First-principles data

P6/mmm niobium diboride (101̄1) deposited on C2/c Cu₆Sn₅(001); r2SCAN+rVV10; ideal work of separation (W_sep) 2.17 J m-2; minimum interfacial distance 2.06 Å; contact potential difference Φ(film) − Φ(substrate) -0.0648 eV
Fm3̄m aluminum(111) deposited on Fd3̄m ZrW₂(111); r2SCAN+rVV10; ideal work of separation (W_sep) 4.36 J m-2; minimum interfacial distance 2.70 Å; contact potential difference Φ(film) − Φ(substrate) -0.950 eV